Simulation summary

With HSE06 hybrid DFT, we obtain for SnHfO₄ [Pnc2] an energy relative to the composition-weighted average of SnO₂ and HfO₂ in their Pbcn forms of 14.99 meV per atom.